monoclinic Ga2AlSb3 (gallium aluminum antimonide) in C2/m, (001)-plane biaxial strain: +2%; PET-OMat-S (machine-learned potential); E_strain 5.086 meV atom⁻¹; half-trace of the in-plane stress tensor (compression negative) 1.635 GPa
alpha-quartz silica, (0001)-plane biaxial strain: +1%; non-SCC DFTB (tight binding); E_strain 0.557 meV atom⁻¹; half-trace of the in-plane stress tensor (compression negative) 0.721 GPa